Computed values

- Ga3InSb3As in Pm, no. 6: SG4 highest zone-centre vibration of the computed cell 246.8 cm⁻¹, energy of mixing from InGa3Sb4 and InGa3As4 in the Pm structure -3.251 meV/atom
- Nb3TaN4O4 in Cm, no. 8: HSE06 calculated band gap 2.90 eV
- BiEr2Te in R-3m, no. 166, under an applied pressure of 4.5 GPa: PBEsol+U+SOC density of states within about 0.2 eV of the Fermi level 1.438 states/eV per atom, largest spin moment on one atom 2.531 μB, largest orbital moment on one atom, in size 3.201 μB
- SnCdAu2SeSTe2 in Cm, no. 8: HSE06 (remark: doubtful: it includes the strain energy of another functional's geometry) energy of formation -0.24 eV/atom
- Al3Ta2Si in Fmmm, no. 69: r2SCAN volume 20.1 Å³/atom
- SnZnBa2 in Fm-3m, no. 225: MS1 energy of formation -0.47 eV/atom
- Ga2Ag2Mg2Se3S3 in P1, no. 1: r2SCAN calculated band gap 1.04 eV
- SrNiAu2 in R3m: HSE06 lowest optical phonon at the zone centre (negative if imaginary) 59.03 cm⁻¹
- RbKCdO2 in I4mm: PBEsol volume 22.6 Å³/atom
- LaZrCo2Sn2 in P-3m1: PBEsol energy of formation -0.56 eV/atom
- RbIBr2 (rubidium dibromoiodate) in P63/mmc, no. 194: PBEsol (remark: doubtful) hole mass (harmonic mean over directions) 1.902 m_e
- NiLaSi2 in R-3m, no. 166: HSE06 density of states within about 0.2 eV of the Fermi level 0.306 states/eV per atom, mean Fermi velocity 6.841 10⁵ m/s